Relaxed structures from a DFT study of Pd on Ge's site in Ge4Se3S (P-1)

They can include metastable forms and reference structures, such as a clean host or a free molecule. Learned potentials proposed many of the starting structures, and made any amorphous part.

A periodic cell (Ge31PdS8Se24, charge -1, atomic moments summing to 0.8 μB), relaxed in r2SCAN+rVV10 with forces of up to 0.13 eV/Å left:
64
Lattice="-11.7588 0.0165 -0.0215 3.5389 -2.9523 -10.8487 -3.7098 -11.5476 0.0072" pbc="T T T"
Ge -5.82 -13.465 -9.454
Ge -11.802 -13.374 -9.526
Ge -6.97 -7.665 -9.533
Ge -9.377 -10.597 -9.408
Ge -3.434 -10.568 -9.402
Ge -1.061 -7.69 -9.444
Ge -4.484 -4.822 -9.408
Ge 1.382 -4.751 -9.414
Se -8.344 -13.834 -9.201
Se -5.961 -10.927 -9.225
Se -9.475 -8.055 -9.214
Se -3.582 -8.022 -9.217
Se -7.016 -5.136 -9.218
Se -1.133 -5.141 -9.199
Se -2.47 -13.794 -8.996
Se -0.104 -10.933 -8.958
S -8.831 -10.931 -7.06
S -9.947 -5.179 -7.068
S -3.12 -10.834 -7.002
Se -6.52 -7.994 -7.036
S -4.05 -5.15 -7.046
Se -7.545 -2.282 -7.028
Se -1.745 -2.209 -6.955
Se -0.685 -7.973 -6.934
Ge -8.712 -13.336 -6.686
Ge -6.448 -10.537 -6.736
Ge -9.927 -7.59 -6.697
Ge -3.999 -7.563 -6.72
Ge -7.569 -4.836 -6.689
Ge -1.65 -4.752 -6.705
Ge -2.899 -13.188 -6.417
Ge -0.774 -10.615 -6.39
Pd -12.465 -12.844 -5.004
Ge -10.154 -9.797 -4.189
Ge -11.213 -4.02 -4.237
Ge -7.005 -12.6 -4.072
Ge -4.473 -9.645 -4.085
Ge -7.957 -6.889 -4.095
Ge -2.083 -6.832 -4.131
Ge -5.498 -3.894 -4.09
Se -10.027 -12.286 -3.942
Se -4.454 -12.192 -3.887
Se -11.309 -6.538 -3.855
S -8.881 -3.782 -3.944
S -7.814 -9.328 -3.773
S -2.067 -9.228 -3.844
Se -5.439 -6.452 -3.816
S -3.123 -3.478 -3.779
Se -9.386 -0.712 -2.5
Se -11.823 -3.546 -1.761
Se -10.772 -9.407 -1.716
Ge -13.272 -9.905 -1.621
Se -4.901 -9.299 -1.569
Se -8.387 -6.461 -1.604
Se -2.505 -6.396 -1.623
Ge -8.573 -3.866 -1.585
Se -6.018 -3.553 -1.63
Se -3.583 -0.633 -1.57
Ge 0.046 -1.031 -1.543
Ge -7.429 -9.642 -1.387
Ge -10.884 -6.883 -1.353
Ge -2.592 -3.842 -1.438
Ge -6.149 -1.004 -1.441
Ge -5.007 -6.761 -1.322

A periodic cell (Ge71PdS18Se54, charge +1, atomic moments summing to 0.8 μB), relaxed in r2SCAN+rVV10:
144
Lattice="7.2487 8.5952 -10.8559 7.1351 8.7137 10.8612 10.3895 -8.62 10.8881" pbc="T T T"
S 5.507 6.327 -7.042
Se 7.915 9.241 -6.969
Ge 7.879 6.643 -6.641
Ge 7.542 4.617 -4.096
Ge 13.426 4.627 -4.091
Ge 10.027 7.582 -4.117
Ge 12.32 10.405 -4.075
S 6.59 7.822 -3.978
Se 9.112 10.802 -4.011
Se 10.068 5.032 -3.832
S 12.407 7.985 -3.777
Se 9.462 7.964 -1.669
Se 4.689 2.179 -1.623
Se 10.584 2.163 -1.613
Se 7.096 5.108 -1.621
Se 12.985 5.081 -1.599
Ge 6.919 7.683 -1.584
Se 11.835 10.875 -1.614
Ge 9.295 10.496 -1.469
Ge 8.051 1.834 -1.4
Ge 13.91 1.844 -1.402
Ge 2.164 1.855 -1.425
Ge 4.6 4.721 -1.36
Ge 12.848 7.623 -1.409
Ge 11.73 13.413 -1.438
Ge 10.475 4.699 -1.333
Ge 10.837 6.835 1.35
Ge 11.992 1.045 1.413
Ge 6.045 1.057 1.374
Ge 17.742 1.071 1.43
Ge 8.477 3.924 1.422
Ge 14.337 3.932 1.419
Ge 16.739 6.76 1.404
Ge 13.277 9.689 1.429
Ge 15.638 12.607 1.363
Se 8.331 6.465 1.611
Se 14.218 6.461 1.644
Se 10.746 9.369 1.633
Se 13.129 12.228 1.625
Se 3.541 0.674 1.682
Se 9.484 0.658 1.665
Se 5.951 3.598 1.652
Se 11.828 3.582 1.673
Se 16.663 9.298 1.682
Se 15.561 15.14 1.711
Se 15.321 0.679 1.904
Se 17.71 3.543 1.887
S 4.146 -2.231 3.82
S 10.03 -2.237 3.824
S 3.088 3.565 3.804
S 8.91 3.56 3.794
S 14.704 3.64 3.838
Se 5.377 6.513 3.826
S 7.835 9.33 3.783
S 13.716 9.334 3.803
Se 10.159 12.25 3.828
Se 6.475 0.717 3.868
Se 12.381 0.716 3.947
Se 17.135 6.439 3.933
Se 11.242 6.505 3.852
Se 16.058 12.232 3.855
Ge 8.992 1.139 4.142
Ge 5.464 3.97 4.138
Ge 7.901 6.909 4.102
Ge 13.765 6.919 4.134
Ge 10.216 9.702 4.12
Ge 12.685 12.614 4.122
Ge 12.414 -1.865 4.176
Ge 6.526 -1.841 4.153
Ge 3.221 1.154 4.189
Ge 11.278 3.956 4.153
Ge 16.101 9.691 4.159
Ge 17.027 3.904 4.349
Ge 14.85 1.3 4.389
Pd 17.167 1.555 5.976
Ge 14.619 -1.085 6.653
Ge 8.64 -1.013 6.749
Ge 10.871 1.807 6.738
Ge 19.382 4.733 6.677
Ge 13.357 4.854 6.723
Ge 12.371 10.533 6.749
Ge 12.046 -3.981 6.775
Ge 7.552 4.779 6.756
Ge 9.882 7.578 6.757
Ge 21.646 7.591 6.787
Ge 15.731 7.678 6.761
Ge 18.247 10.545 6.762
Se 13.377 2.267 6.902
Se 8.7 -3.564 7.034
Se 14.576 -3.609 7.02
Se 7.593 2.229 7.048
S 15.759 5.248 6.967
Se 12.411 7.982 7.03
Se 18.278 7.997 7.027
S 11.017 -0.62 7.061
S 9.939 5.15 7.078
S 21.729 5.156 7.07
S 14.751 10.898 7.091
S 20.633 10.918 7.094
Se 16.504 2.178 8.392
Se 14.042 -0.671 9.124
Se 18.796 5.073 9.145
Se 8.133 -0.657 9.24
Ge 14.138 1.859 9.236
Se 10.537 2.252 9.245
Ge 16.292 4.572 9.196
Se 7.018 5.135 9.239
Se 12.911 5.102 9.226
Se 9.2 -6.423 9.287
Se 11.616 -3.511 9.265
Se 9.444 8.029 9.25
Se 15.329 8.002 9.264
Se 21.19 8.016 9.281
Ge 11.5 -0.958 9.412
Ge 10.38 4.792 9.444
Ge 9.105 -3.877 9.531
Ge 8.029 1.877 9.541
Ge 12.819 7.638 9.531
Ge 18.672 7.611 9.511
Ge 6.933 7.673 9.513
Ge 15.36 -1.786 12.214
Ge 14.283 3.985 12.226
Ge 20.153 3.983 12.22
Ge 12.978 -4.712 12.346
Ge 11.935 1.06 12.314
Ge 17.811 1.062 12.3
Ge 10.838 6.849 12.328
Ge 16.726 6.832 12.321
Ge 22.593 6.861 12.365
Se 12.847 -2.171 12.509
Se 15.276 0.757 12.476
Se 11.771 3.602 12.502
Se 17.644 3.601 12.467
Se 14.194 6.527 12.532
Se 20.068 6.526 12.544
S 12.371 0.702 14.678
Se 14.687 3.649 14.723
Ge 12.431 -1.727 15.008
Ge 14.761 1.091 14.976
Ge 17.219 4.044 14.971
Ge 11.335 4.05 14.991
Ge 16.861 1.944 17.651
Se 16.919 -0.609 17.907
S 19.245 2.313 17.964

A periodic cell (Ge71PdS18Se54, charge +2), relaxed in r2SCAN+rVV10:
144
Lattice="7.2487 8.5952 -10.8559 7.1351 8.7137 10.8612 10.3895 -8.62 10.8881" pbc="T T T"
S 5.513 6.316 -7.038
Se 7.916 9.234 -6.947
Ge 7.884 6.633 -6.637
Ge 7.532 4.634 -4.084
Ge 13.428 4.628 -4.101
Ge 10.022 7.588 -4.123
Ge 12.309 10.418 -4.064
S 6.573 7.787 -3.962
Se 9.139 10.839 -4.013
Se 10.054 5.042 -3.817
S 12.395 8.003 -3.772
Se 9.446 7.985 -1.681
Se 4.685 2.182 -1.62
Se 10.58 2.176 -1.612
Se 7.09 5.103 -1.606
Se 12.978 5.097 -1.613
Ge 6.906 7.683 -1.579
Se 11.842 10.888 -1.608
Ge 9.3 10.519 -1.477
Ge 8.05 1.839 -1.386
Ge 13.918 1.849 -1.382
Ge 2.162 1.861 -1.409
Ge 12.845 7.635 -1.404
Ge 11.724 13.425 -1.435
Ge 4.598 4.719 -1.343
Ge 10.475 4.71 -1.32
Ge 10.845 6.832 1.338
Ge 6.052 1.044 1.373
Ge 11.998 1.037 1.415
Ge 17.75 1.063 1.449
Ge 8.484 3.916 1.411
Ge 14.362 3.924 1.423
Ge 16.748 6.763 1.377
Ge 13.286 9.689 1.417
Ge 15.655 12.601 1.367
Se 8.347 6.454 1.629
Se 14.233 6.457 1.64
Se 10.76 9.362 1.645
Se 13.148 12.222 1.64
Se 3.549 0.662 1.689
Se 9.485 0.655 1.661
Se 5.968 3.582 1.678
Se 11.853 3.576 1.684
Se 16.672 9.292 1.691
Se 15.568 15.133 1.713
Se 15.323 0.675 1.888
Se 17.733 3.534 1.892
S 4.161 -2.243 3.821
S 10.029 -2.241 3.825
S 8.923 3.546 3.779
S 3.105 3.55 3.797
S 14.735 3.651 3.835
Se 5.392 6.498 3.817
Se 11.261 6.495 3.837
S 7.846 9.324 3.775
S 13.729 9.32 3.792
Se 10.174 12.242 3.831
Se 6.492 0.702 3.866
Se 12.377 0.711 3.941
Se 17.147 6.445 3.899
Se 16.075 12.227 3.859
Ge 6.541 -1.857 4.145
Ge 9.007 1.131 4.128
Ge 7.903 6.909 4.117
Ge 13.779 6.908 4.127
Ge 10.221 9.699 4.132
Ge 12.695 12.61 4.135
Ge 12.412 -1.863 4.178
Ge 3.227 1.139 4.194
Ge 5.467 3.961 4.16
Ge 11.286 3.95 4.155
Ge 19.671 6.865 4.159
Ge 16.104 9.687 4.173
Ge 14.862 1.301 4.392
Ge 17.058 3.908 4.366
Pd 17.191 1.534 6.003
Ge 14.616 -1.093 6.651
Ge 8.64 -1.006 6.73
Ge 10.875 1.812 6.722
Ge 19.395 4.748 6.661
Ge 13.356 4.856 6.713
Ge 12.047 -3.983 6.771
Ge 7.548 4.786 6.753
Ge 9.877 7.589 6.756
Ge 21.645 7.603 6.782
Ge 15.729 7.681 6.756
Ge 12.373 10.543 6.754
Ge 18.252 10.555 6.763
Se 13.38 2.27 6.896
Se 8.694 -3.555 7.034
Se 14.564 -3.614 7.041
Se 7.58 2.241 7.05
S 15.76 5.25 6.953
Se 12.399 7.994 7.039
Se 18.267 8.01 7.033
S 11.011 -0.611 7.059
S 9.93 5.162 7.08
S 21.733 5.173 7.071
S 14.745 10.916 7.103
S 20.632 10.925 7.108
Se 16.519 2.17 8.396
Se 14.03 -0.667 9.123
Se 18.789 5.089 9.121
Se 8.123 -0.641 9.219
Ge 14.147 1.861 9.23
Se 10.528 2.26 9.229
Ge 16.288 4.576 9.185
Se 7.004 5.149 9.235
Se 12.906 5.107 9.219
Se 9.431 8.038 9.249
Se 9.202 -6.409 9.285
Se 11.604 -3.498 9.258
Se 15.323 8.009 9.259
Se 21.183 8.022 9.27
Ge 11.494 -0.944 9.411
Ge 10.38 4.796 9.448
Ge 9.098 -3.864 9.533
Ge 8.023 1.89 9.545
Ge 12.818 7.64 9.542
Ge 18.667 7.618 9.519
Ge 6.923 7.683 9.522
Ge 15.368 -1.798 12.204
Ge 14.294 3.972 12.213
Ge 20.167 3.981 12.221
Ge 12.989 -4.727 12.339
Ge 11.941 1.051 12.302
Ge 17.813 1.062 12.287
Ge 10.843 6.838 12.328
Ge 16.736 6.824 12.319
Ge 22.602 6.86 12.364
Se 12.866 -2.189 12.523
Se 15.285 0.74 12.488
Se 11.785 3.591 12.505
Se 17.66 3.6 12.473
Se 14.204 6.513 12.524
Se 20.079 6.52 12.545
S 12.377 0.691 14.669
Se 14.698 3.637 14.716
Ge 14.761 1.083 14.987
Ge 11.35 4.04 14.996
Ge 17.224 4.044 14.978
Ge 16.862 1.954 17.652
Se 16.912 -0.597 17.915
S 19.243 2.319 17.978

A periodic cell (Ge71PdS18Se54), relaxed in r2SCAN+rVV10:
144
Lattice="7.2487 8.5952 -10.8559 7.1351 8.7137 10.8612 10.3895 -8.62 10.8881" pbc="T T T"
S 5.499 6.381 -7.013
Se 7.869 9.34 -6.984
Ge 7.903 6.791 -6.675
Ge 10.373 9.761 -6.654
Ge 7.549 4.613 -4.119
Ge 13.421 4.609 -4.095
Ge 9.997 7.61 -4.126
Ge 12.283 10.439 -4.083
Se 9.043 10.804 -3.944
Se 4.183 4.903 -3.817
Se 10.071 5.041 -3.849
S 12.38 7.998 -3.8
Se 9.446 7.964 -1.666
Se 4.722 2.127 -1.59
Se 10.583 2.169 -1.596
Se 7.116 5.089 -1.644
Se 12.981 5.083 -1.612
Ge 6.908 7.662 -1.603
Se 11.941 10.839 -1.583
Ge 9.375 10.518 -1.504
Ge 2.194 1.812 -1.389
Ge 8.061 1.849 -1.403
Ge 13.909 1.824 -1.406
Ge 10.469 4.712 -1.35
Ge 12.815 7.638 -1.438
Ge 11.786 13.379 -1.422
Ge 4.622 4.666 -1.319
Ge 10.85 6.832 1.347
Ge 12.003 1.043 1.427
Ge 17.884 1.032 1.425
Ge 6.073 1.051 1.356
Ge 8.499 3.911 1.431
Ge 14.363 3.923 1.42
Ge 16.745 6.803 1.378
Ge 13.29 9.702 1.436
Ge 15.654 12.607 1.359
Se 5.976 3.585 1.64
Se 8.343 6.455 1.62
Se 16.652 9.338 1.647
Se 10.761 9.367 1.627
Se 3.574 0.693 1.675
Se 9.511 0.654 1.714
Se 11.848 3.574 1.665
Se 17.743 3.565 1.698
Se 14.225 6.454 1.66
Se 13.138 12.246 1.658
Se 15.567 15.133 1.672
Se 15.378 0.658 1.842
S 10.062 -2.272 3.836
S 4.158 -2.231 3.812
S 3.07 3.583 3.799
S 8.93 3.562 3.811
S 14.805 3.591 3.817
Se 5.385 6.507 3.832
S 7.847 9.322 3.781
S 13.723 9.334 3.806
Se 10.164 12.254 3.837
Se 6.481 0.712 3.862
Se 11.256 6.499 3.859
Se 17.154 6.479 3.883
Se 16.068 12.252 3.861
Se 12.429 0.695 3.976
Ge 6.538 -1.846 4.148
Ge 5.451 3.957 4.131
Ge 7.908 6.901 4.113
Ge 13.779 6.921 4.148
Ge 10.23 9.697 4.117
Ge 16.118 9.705 4.135
Ge 12.458 -1.926 4.177
Ge 8.977 1.15 4.191
Ge 14.85 1.269 4.226
Ge 17.234 3.942 4.198
Ge 11.312 3.952 4.152
Ge 12.694 12.66 4.157
Pd 15.646 1.309 6.598
Ge 14.524 -1.142 6.749
Ge 8.623 -1.036 6.746
Ge 10.965 1.722 6.679
Ge 19.405 4.645 6.702
Ge 7.577 4.77 6.747
Ge 12.064 -4.055 6.779
Ge 13.424 4.917 6.778
Ge 21.678 7.532 6.795
Ge 9.911 7.565 6.756
Ge 15.775 7.638 6.782
Ge 12.376 10.539 6.772
Ge 18.241 10.533 6.774
S 16.899 -0.748 6.905
Se 8.696 -3.583 7.034
Se 7.633 2.222 7.003
S 15.803 5.21 7.036
Se 6.562 7.979 7.027
Se 12.436 7.982 7.047
Se 18.307 7.985 7.033
S 11.02 -0.661 7.067
S 9.973 5.142 7.066
S 21.787 5.131 7.099
S 14.761 10.906 7.085
S 20.63 10.9 7.091
Se 13.507 2.376 7.159
Se 16.37 2.118 8.876
Se 8.101 -0.662 9.227
Se 10.591 2.225 9.194
Se 7.068 5.099 9.246
Se 18.784 5.063 9.188
Se 9.188 -6.455 9.281
Se 11.609 -3.554 9.257
Se 13.984 -0.715 9.253
Ge 16.268 4.656 9.337
Se 12.919 5.151 9.268
Se 9.483 7.99 9.256
Se 15.352 8.012 9.283
Se 21.219 7.994 9.286
Ge 10.393 4.764 9.433
Ge 9.1 -3.917 9.537
Ge 11.466 -1.007 9.452
Ge 8.069 1.874 9.489
Ge 6.972 7.627 9.533
Ge 18.7 7.591 9.523
Ge 12.829 7.677 9.562
Ge 13.99 1.802 9.708
Ge 15.363 -1.801 12.204
Ge 14.292 3.983 12.231
Ge 20.168 3.972 12.204
Ge 13.011 -4.691 12.314
Ge 17.84 1.042 12.288
Ge 11.93 1.072 12.313
Ge 16.765 6.823 12.336
Ge 10.843 6.871 12.311
Ge 22.62 6.831 12.382
Se 12.853 -2.15 12.514
Se 15.298 0.739 12.475
Se 11.778 3.618 12.496
Se 17.652 3.589 12.46
Se 14.231 6.516 12.524
Se 20.089 6.515 12.532
S 12.371 0.719 14.681
Se 14.699 3.639 14.731
Ge 12.439 -1.711 15.021
Ge 14.753 1.089 14.981
Ge 17.238 4.011 14.972
Ge 11.348 4.059 14.991
Ge 16.873 1.9 17.656
S 19.254 2.254 17.983

A periodic cell (Ge71PdS18Se54, charge -2), relaxed in r2SCAN+rVV10:
144
Lattice="7.2487 8.5952 -10.8559 7.1351 8.7137 10.8612 10.3895 -8.62 10.8881" pbc="T T T"
Se 7.95 9.221 -7.067
S 5.529 6.344 -7.049
Ge 7.918 6.676 -6.703
Ge 13.427 4.629 -4.091
Ge 7.512 4.667 -4.072
Ge 9.98 7.629 -4.106
Ge 12.253 10.465 -4.079
Se 4.189 4.977 -3.861
S 6.6 7.772 -3.921
Se 9.163 10.81 -3.942
Se 10.05 5.064 -3.849
S 12.367 8.023 -3.793
Se 4.694 2.152 -1.624
Se 10.571 2.176 -1.62
Se 7.116 5.045 -1.582
Se 12.979 5.099 -1.616
Ge 6.906 7.652 -1.589
Se 9.455 7.972 -1.646
Se 11.925 10.863 -1.576
Ge 9.342 10.528 -1.465
Ge 13.915 1.842 -1.383
Ge 2.169 1.858 -1.42
Ge 8.038 1.851 -1.416
Ge 4.612 4.69 -1.35
Ge 10.463 4.714 -1.36
Ge 12.817 7.651 -1.436
Ge 11.784 13.402 -1.424
Ge 6.078 1.049 1.35
Ge 17.76 1.093 1.342
Ge 11.975 1.029 1.439
Ge 8.505 3.91 1.433
Ge 10.858 6.828 1.356
Ge 16.767 6.796 1.433
Ge 13.303 9.68 1.434
Ge 15.674 12.58 1.353
Ge 14.391 3.899 1.509
Se 3.566 0.685 1.632
Se 9.436 0.675 1.618
Se 5.978 3.588 1.635
Se 11.851 3.575 1.647
Se 8.346 6.46 1.625
Se 14.241 6.455 1.639
Se 10.765 9.365 1.63
Se 16.655 9.359 1.621
Se 13.161 12.22 1.632
Se 15.568 15.116 1.646
Se 15.331 0.697 1.876
Se 17.702 3.551 1.902
S 4.141 -2.217 3.794
S 9.994 -2.239 3.807
Se 6.482 0.712 3.844
S 8.942 3.54 3.801
S 3.104 3.551 3.806
Se 5.385 6.503 3.827
S 7.846 9.336 3.769
S 13.752 9.32 3.801
Se 16.072 12.241 3.848
Se 10.169 12.265 3.828
Se 12.264 0.725 3.93
S 14.694 3.648 3.887
Se 11.269 6.49 3.857
Se 17.121 6.555 3.92
Ge 6.524 -1.831 4.126
Ge 3.208 1.127 4.139
Ge 9.033 1.11 4.116
Ge 5.477 3.945 4.126
Ge 11.327 3.929 4.127
Ge 7.905 6.913 4.109
Ge 13.806 6.895 4.119
Ge 10.228 9.716 4.111
Ge 16.151 9.666 4.116
Ge 12.704 12.644 4.122
Ge 12.374 -1.792 4.179
Ge 19.618 6.916 4.165
Ge 14.944 1.275 4.508
Ge 17.054 3.816 4.51
Pd 17.087 1.642 5.728
Ge 14.67 -1.084 6.677
Ge 8.637 -0.992 6.747
Ge 10.899 1.832 6.732
Ge 19.436 4.67 6.689
Ge 13.385 4.82 6.735
Ge 15.738 7.639 6.747
Ge 12.38 10.538 6.747
Ge 12.062 -3.983 6.774
Ge 7.567 4.776 6.753
Ge 9.904 7.578 6.751
Ge 18.248 10.541 6.763
Se 8.7 -3.55 7.039
Se 7.601 2.244 7.019
Se 13.389 2.259 6.999
S 15.768 5.238 7.031
Se 12.427 7.981 7.03
Se 18.29 7.997 7.026
S 11.013 -0.609 7.066
S 9.963 5.161 7.075
S 21.805 5.163 7.085
S 14.749 10.917 7.082
S 20.637 10.92 7.102
Se 16.442 2.22 8.535
Se 14.055 -0.669 9.159
Se 8.1 -0.637 9.226
Se 10.542 2.254 9.241
Se 7.065 5.144 9.246
Se 12.923 5.115 9.243
Se 18.823 5.07 9.164
Se 9.461 8.033 9.246
Se 15.336 8.016 9.246
Se 9.2 -6.418 9.282
Se 11.621 -3.512 9.265
Ge 16.305 4.591 9.323
Se 21.216 8.013 9.274
Ge 11.53 -0.949 9.417
Ge 14.118 1.873 9.413
Ge 10.4 4.787 9.443
Ge 9.111 -3.872 9.547
Ge 8.02 1.907 9.505
Ge 12.833 7.643 9.536
Ge 18.696 7.59 9.515
Ge 6.953 7.675 9.52
Ge 15.343 -1.797 12.206
Ge 14.296 3.988 12.201
Ge 20.174 4.019 12.208
Ge 11.934 1.083 12.281
Ge 17.822 1.062 12.27
Ge 16.717 6.846 12.294
Ge 10.839 6.857 12.289
Ge 12.933 -4.71 12.351
Ge 22.599 6.917 12.351
Se 12.836 -2.159 12.523
Se 15.287 0.75 12.453
Se 11.783 3.628 12.482
Se 17.66 3.61 12.452
Se 14.187 6.523 12.496
Se 20.07 6.551 12.542
S 12.376 0.753 14.658
Se 14.695 3.645 14.715
Ge 14.759 1.093 14.953
Ge 11.338 4.069 14.976
Ge 17.22 4.059 14.955
Ge 14.421 -1.027 17.634
Ge 16.867 1.948 17.647
Se 16.94 -0.596 17.9
S 19.248 2.306 17.955

A periodic cell (Ge71PdS18Se54, charge -1, atomic moments summing to 0.8 μB), relaxed in r2SCAN+rVV10:
144
Lattice="7.2487 8.5952 -10.8559 7.1351 8.7137 10.8612 10.3895 -8.62 10.8881" pbc="T T T"
S 5.498 6.391 -7.026
Se 7.866 9.323 -6.998
Ge 7.895 6.782 -6.664
Ge 10.369 9.742 -6.678
Ge 7.523 4.623 -4.092
Ge 13.415 4.618 -4.094
Ge 9.968 7.616 -4.111
Ge 12.224 10.461 -4.07
S 6.551 7.804 -3.953
Se 10.049 5.043 -3.852
Se 9.041 10.788 -3.932
Se 4.189 4.892 -3.826
S 12.349 8.016 -3.799
Se 4.715 2.111 -1.592
Se 10.58 2.169 -1.608
Se 7.101 5.063 -1.613
Se 12.965 5.089 -1.615
Ge 6.898 7.644 -1.597
Se 9.445 7.956 -1.644
Se 11.928 10.846 -1.568
Ge 9.346 10.513 -1.484
Ge 2.186 1.813 -1.398
Ge 8.053 1.845 -1.413
Ge 13.915 1.825 -1.404
Ge 10.454 4.708 -1.361
Ge 12.799 7.642 -1.446
Ge 11.78 13.385 -1.414
Ge 4.599 4.654 -1.336
Ge 6.079 1.044 1.365
Ge 12.005 1.035 1.438
Ge 17.872 1.03 1.405
Ge 8.499 3.91 1.441
Ge 14.361 3.928 1.421
Ge 10.847 6.832 1.358
Ge 16.741 6.804 1.383
Ge 15.651 12.601 1.364
Ge 13.289 9.69 1.451
Se 5.976 3.581 1.65
Se 8.34 6.453 1.627
Se 14.22 6.461 1.645
Se 10.759 9.363 1.642
Se 3.576 0.678 1.665
Se 9.502 0.657 1.698
Se 15.365 0.66 1.743
Se 11.844 3.573 1.662
Se 17.73 3.564 1.704
Se 16.652 9.336 1.662
Se 13.142 12.233 1.661
Se 15.559 15.128 1.677
S 4.152 -2.235 3.814
S 10.045 -2.249 3.841
S 3.069 3.571 3.793
S 8.935 3.556 3.817
S 14.786 3.605 3.797
Se 5.379 6.5 3.832
S 7.838 9.329 3.78
S 13.728 9.331 3.821
Se 10.159 12.258 3.843
Se 6.487 0.711 3.868
Se 11.265 6.49 3.864
Se 17.149 6.468 3.887
Se 16.065 12.244 3.863
Se 12.422 0.707 3.964
Ge 5.446 3.946 4.137
Ge 7.902 6.906 4.117
Ge 13.79 6.909 4.139
Ge 10.219 9.704 4.127
Ge 16.12 9.698 4.15
Ge 12.445 -1.886 4.195
Ge 6.531 -1.845 4.152
Ge 8.994 1.137 4.177
Ge 14.897 1.242 4.196
Ge 11.32 3.941 4.153
Ge 17.194 3.925 4.21
Ge 19.679 6.873 4.161
Ge 12.687 12.674 4.155
Pd 15.691 1.298 6.558
Ge 14.577 -1.082 6.728
Ge 10.942 1.774 6.733
Ge 19.396 4.632 6.714
Ge 12.082 -4.042 6.779
Ge 8.623 -1.011 6.753
Ge 7.573 4.769 6.752
Ge 13.42 4.853 6.793
Ge 21.668 7.533 6.789
Ge 9.913 7.556 6.76
Ge 15.762 7.598 6.78
Ge 12.359 10.534 6.769
Ge 18.235 10.52 6.769
Se 8.687 -3.567 7.031
Se 7.601 2.234 7.007
Se 12.433 7.969 7.045
Se 18.297 7.972 7.031
S 11.009 -0.638 7.075
S 9.971 5.137 7.082
S 21.782 5.129 7.103
S 15.805 5.182 7.061
S 14.739 10.898 7.084
S 20.623 10.905 7.093
Se 13.467 2.318 7.164
Se 16.386 2.177 8.932
Se 13.998 -0.707 9.241
Se 8.085 -0.646 9.231
Se 10.546 2.233 9.231
Se 18.805 5.051 9.202
Se 9.193 -6.435 9.27
Se 11.606 -3.543 9.256
Se 7.065 5.111 9.251
Se 12.919 5.125 9.282
Se 9.468 7.992 9.259
Se 15.337 8.014 9.274
Se 21.211 7.995 9.275
Ge 11.482 -0.993 9.444
Ge 16.276 4.665 9.391
Ge 9.098 -3.897 9.531
Ge 8.015 1.892 9.489
Ge 10.393 4.769 9.451
Ge 6.956 7.641 9.524
Ge 18.696 7.575 9.519
Ge 12.825 7.656 9.556
Ge 14.009 1.82 9.685
Ge 15.36 -1.799 12.204
Ge 14.294 3.977 12.231
Ge 20.158 3.985 12.213
Ge 12.996 -4.699 12.312
Ge 11.933 1.06 12.317
Ge 17.818 1.059 12.281
Ge 16.753 6.826 12.334
Ge 10.835 6.854 12.314
Ge 22.608 6.833 12.361
Se 12.851 -2.16 12.514
Se 15.285 0.739 12.491
Se 11.78 3.605 12.501
Se 17.648 3.603 12.481
Se 14.217 6.515 12.53
Se 20.076 6.524 12.544
S 12.37 0.712 14.69
Se 14.692 3.638 14.737
Ge 14.752 1.088 14.992
Ge 17.227 4.036 14.991
Ge 11.342 4.053 14.994
Ge 16.868 1.914 17.647
Se 16.939 -0.628 17.906
S 19.249 2.257 17.976
